{"compound": "tetragonal Al2 Ti1", "space_group": "I4/mmm", "system": "neutral vacant Ti site (VTi), supercell size: 27 atoms, chemical potential limit: Ti-rich", "method": "rSCAN", "remark": "doubtful: it includes the strain energy of another functional's geometry", "defect formation energy [eV]": 2.0}
{"compound": "orthorhombic Ge1 Ni2 Si1 Ti2", "space_group": "Pmc21", "system": "(010)-oriented surface, 14.0 Å thin film", "method": "r²SCAN+rVV10", "work function [eV]": 4.0}